DFT results

PBEsol predicts that a slab model of the (101) surface of Zr2Ge (zirconium germanide) (about 10 Å thick, with Al for the outermost Ge) has a nearest-neighbor distance averaged over all atoms of 2.769 Å, a separation of the outermost nuclei along the surface normal of 8.876 Å and a nearest-neighbor distance between a substituted site and the rest of the film of 2.770 Å.